Calculated properties

Compound; System; Functional; Remark; Result
β-Si3N4(0001) with 6.0 NH2 and 6.0 NH per nm²; etch step (*N)2(*NH)Si(NH2) + HF(g) + H2O(g) → (*N)2SiF(NH2)···*NH2 + H2O(g) (HF adding across the Si-N back bond (to *NH), with H2O as the proton's relay), 1.50 nm² cell; rev-vdW-DF2//r2SCAN+rVV10; "not checked against measurements; a better way to the gas may need less"; product desorption energy 0.66 eV
bare Si(001) slab with the (2×1) reconstruction; band of the symmetric Ge-H stretch of GeH2 bonded to two Ge (one mode per cell) at the reacting site after the step Ge2H6(g) → Ge2H5* + H* (at the two atoms of one dimer (bare Ge and bare Ge)), simulation cell of 2.4 nm²; rev-vdW-DF2; "not checked against measurements; the product may have lower forms"; integrated IR absorption intensity per cell, polarised along the surface normal 20 km/mol